First-principles data

Task: estimate the BEEF-vdW result for InSi5 (P4/mmm).
Answer: mean atomic volume 17.2 Å3/atom

Task: estimate the MACE-MPA-0 (machine-learned potential) result for Ga2AlBSb4 (P3m1) (+2% biaxial strain parallel to (0001)).
Answer: mean atomic volume 27.6 Å3/atom

Task: estimate the AM05 result for WMoO6 (R3m).
Answer: calculated bandgap 1.82 eV

Task: estimate the hybrid DFT (HSE06) result for ZnSnTe2 (R-3m).
Answer: calculated bandgap 0.00 eV

Task: estimate the PET-OMat-S+D3(BJ) (machine-learned potential) result for Ba2LaRuO6 (R-3) (remark: not the ground state; without LO-TO splitting).
Answer: maximum zone-center phonon frequency (no LO-TO splitting) 723 cm^-1

Q: What does PET-OMat-S (machine-learned potential) give for BaSrZn4In2Ga2 (Amm2) (using the BaSrMg4In2Ga2 cell parameters) (remark: without LO-TO splitting)?
A: The maximum zone-center phonon frequency (no LO-TO splitting) is 133 cm^-1.

Task: estimate the DFT (r2SCAN) result for CrPt2Ni (P4/mmm).
Answer: mean density of states in a window of roughly ±0.4 eV centred on EF 0.937 states/eV per atom, spin polarisation near the Fermi level 25.22 % and maximum local spin moment 3.061 Bohr magnetons

Q: What does GAM give for CuZr3N (Pmmm)?
A: The E_form is -0.36 eV atom⁻¹.